Simulation summary

Within r2SCAN on HSE06 geometries, a B_{N} center in c-boron nitride (charge state +1, total spin 1/2, point group approx. Cs) (remark: the ground state is unsure) is found to have a summed spin population Σρ(B) of 0.70 electrons and a summed spin population Σρ(N) of 0.30 electrons.